compound, system, functional, remark, result
the reaction HCOOH* → HCOO* + H* on Ir(111) precovered with 3.9 CO per nm², 1.03 nm² cell, optB88-vdW//rev-vdW-DF2, not checked against measurements, "reaction energy relative to isolated adsorbed species, without coadsorbate interactions -0.43 eV"
reaction NH* → H* + N* on Al/Ni-terminated NiAl(110) precovered with 7.5 Al(CH3) per nm², periodic surface cell of 0.94 square nanometres, optB88-vdW//rev-vdW-DF2, not checked against measurements; an adsorbed state may be short-lived, "reaction energy relative to isolated adsorbed species, without coadsorbate interactions 0.80 eV"
reaction Ni(dmap)2* → Ni(dmap)* + dmap* on Al-terminated Ni2Al3(10-11), dmap: 1-dimethylamino-2-propoxide, optB88-vdW//rev-vdW-DF2, this method puts whole depositions too far uphill, "reaction energy relative to isolated adsorbed species, without coadsorbate interactions -0.90 eV"
reaction AlCpI2* → AlCpI* + I* on Al/Cu-terminated η2-CuAl(001) (axes b < c < a), -, rev-vdW-DF2, "this method puts whole depositions too far uphill; an adsorbate's ring lies on the surface, and has nearly left its metal; an adsorbate has partly split", "reaction energy relative to isolated adsorbed species, without coadsorbate interactions 0.37 eV"
the reaction P(CH3)2* → PCH3* + CH3* on Al/Cu-terminated θ-CuAl2(101), -, RPBE//rev-vdW-DF2, not checked against measurements, "reaction energy relative to isolated adsorbed species, without coadsorbate interactions 0.05 eV"
O3* dissociation to O2* + O* on O/Rh(111) with an initial coverage of 9.9 O atoms/nm², periodic surface cell of 1.01 square nanometres, r²SCAN+rVV10//rev-vdW-DF2, "not checked against measurements; the layer rearranges into a higher form than its reference, and a lower one may exist; it may split as it lands; the search may have missed a lower arrangement of the layer; the slab's lower magnetic state isn't used", "reaction energy relative to isolated adsorbed species, without coadsorbate interactions -1.81 eV"
otherwise H-terminated Si(001)-(2×1) with rebonded SB steps, "reaction B2H6(g) → BH3* + BH3(g) (dissociative adsorption) at two neighbouring rebonded atoms at a step's foot (bare Si and bare Si), 4.73 nm² simulation cell", rev-vdW-DF2//r²SCAN+rVV10, not checked against measurements; other bonds change too, energy of the separated products relative to the separated reactants -0.37 eV
amorphous SiBCN with 8% H (modelled as Si28B24N54C8H10), "reaction Si-C + CH3OH → Si-OCH3 + H-C of one molecule with one Si-C bond, at one 1.9 Å bond picked as typical, with the attacked Si bonded to 3 N and 1 C, and the leaving C to 2 B and 2 Si at angles of 99°, 107° and 119° to the bond", PBE0-D3(BJ) on r²SCAN+rVV10 geometries, the same calculation in r2SCAN+rVV10 missed its lab check on reaction energies; the glass is a bond-switching model; this glass's gap and easiest reactions may be those of defects, "ΔE_rxn (vs. free molecule + empty glass, negative = favourable) 4.02 eV"
"β-Si3N4(0001) (NH2: 6.0/nm², NH: 6.0/nm²)", "reaction N-H* + N-Ti(NMe2)3* → (N)2Ti(NMe2)2* + HNMe2 (later ligand exchange; following N-H* + Ti(NMe2)4 → N-Ti(NMe2)3* + HNMe2; the grafted Ti is bonded to one NH of the surface), computational cell spanning 1.50 nm^2", RPBE//r²SCAN+rVV10, not checked against measurements; may be largely strain, ΔE_rxn (to separated products) -0.06 eV; reaction energy with the products still adsorbed 0.06 eV; E_des of the gas-phase product -0.12 eV
reaction Hf(cyclo[CCHCHCHCH])Cp(NH)* → Hf(cyclo[CCHCHCHCH])(NH)* + (Cp)* on Hf/N-terminated HfN(100), -, optB88-vdW//rev-vdW-DF2, this method puts whole depositions too far uphill, "reaction energy relative to isolated adsorbed species, without coadsorbate interactions 0.57 eV"
C–SiCl2 bond scission in cyclo[CH(SiCl2)CHCHCHCH]* giving (Cp)* + SiCl2* on Mo/Si-terminated tetragonal MoSi2(110), -, optB88-vdW//rev-vdW-DF2, not checked against measurements, "reaction energy relative to isolated adsorbed species, without coadsorbate interactions 0.58 eV"
Al(CH3)3* → Al(CH3)2* + CH3* on Al/Sc-terminated Al3Sc(111) with 10.3 Sc/nm² preadsorbed, periodic surface cell of 1.16 square nanometres, rev-vdW-DF2, this method puts whole depositions too far uphill; the surface itself rearranges; the program warned about an electronic state, "reaction energy relative to isolated adsorbed species, without coadsorbate interactions -0.15 eV"